formula; theory; remark; result
Ga0.375Al0.625N/Ga0.25Al0.75N heterojunction, strained to In0.0625Ga0.9375N (0001); HSE06 + spin-orbit coupling; this method failed a lab check: barrier for holes; hole barrier from the first layer into the second 0.0678 eV
tetragonal AlInP2 (100) [zincblende (110)]/cubic ZnSe (110) junction; r2SCAN+rVV10 with HSE06 band edges; -; "valence offset (film less substrate) 0.386 eV; conduction offset (film less substrate) 0.231 eV"